Simulation summary

- Zn3Ga2O6 [R3m, rhombohedral], +1.5% shear, axes [11-20] and [1-100]: PBE mean distance to the closest neighbouring atom 1.979 Å, smallest first-neighbour distance of zinc 1.992 Å, longest Zn bond length in the first coordination shell 1.999 Å
- CuMnSeTe [Fmm2, orthorhombic]: rev-vdW-DF2 (remark: not the ground state) cell volume per atom 22.1 Å^3/atom
- ordered In0.5Al0.5BP2 [Amm2, orthorhombic], ε_[001] = -1%, uniaxial: PBEsol calculated band gap E_g 0.28 eV
- ordered Sn0.25Ge0.25Si0.5O2 [Cmm2, orthorhombic], ε_[100] = -3%, uniaxial: PBE length of lattice vector a 6.019 Å, lattice constant b 6.327 Å, c 5.876 Å, ρ_calc 5.572 g cm⁻³, mean distance to the closest neighbouring atom 1.822 Å, smallest first-neighbour distance of silicon 1.771 Å